Simulation summary

At the r²SCAN level, an O atom (bonded to 1 In, 1 Ga and 1 Zn; 3.10 Å from the defect) at interstitial H (charge +1; as a hydroxyl; nearest metals In at 2.6 Å, In at 2.7 Å, In at 2.7 Å, Zn at 2.7 Å and Zn at 3.6 Å) in underdense amorphous InGaZnO4 of density 5.24 g/cm³ (remark: such values missed their lab check; a learned potential made the glass) shows a ¹⁷O QCC (C_Q) of 4.23 MHz and an electric field gradient asymmetry parameter of 0.73.